When an O atom (bonded to 3 Si at 1.75 to 1.76 Å; 4.2 Å from the defect's centre; 3.1 Å into the amorphous SiO2 from the interface at the Si face (0001) of 4H-SiC) at an O vacancy (charge +1; spin moment 1 μB; 5.4 Å into the amorphous SiO2 from the interface at the C face (000-1) of 4H-SiC) in a stack of nitrided SiO2/4H-SiC (polar faces) is calculated with PBEsol ΔSCF on HSE06 geometries (remark: atoms' shifts narrowly missed their lab check; one small model of the interface; the carrier is trapped on other atoms nearby; not converged with the cell's size), the initial-state term of the O 1s XPS chemical shift, measured from the mean peak position within the amorphous SiO2 layer of the model without the defect is 2.33 eV.